Simulation summary

Within PBEsol, an I dopant on a Se site in SrGa2Se2Te2 (Cccm) (site fraction 1/8) is found to have a ΔE_sub of 0.67 eV.
Within PBEsol, an In dopant on a Cu site in chalcopyrite-type CuPN2 (site fraction 1/8) is found to have a ΔE_sub of 3.72 eV.